When H2 adsorbed on Ru(0001) precovered with 2.9 tmm per nm² (1.02 nm² cell, tmm: trimethylenemethane) is calculated with RPBE//rev-vdW-DF2 (remark: the same calculation in rev-vdW-DF2 missed its lab check on clean surfaces; an adsorbed state may be short-lived; it may split as it lands), the shift in adsorption energy vs. the clean surface (positive if weaker) is 0.37 eV.
We ran r2SCAN+rVV10//rev-vdW-DF2 on H2* on CH2CHCH2-precovered Mo(110), 2.7 CH2CHCH2 nm⁻² (periodic surface cell of 1.12 square nanometres) (remark: the same calculation in rev-vdW-DF2 missed its lab check on clean surfaces; it may split as it lands) and found that its shift in adsorption energy vs. the clean surface (positive if weaker) is -0.03 eV.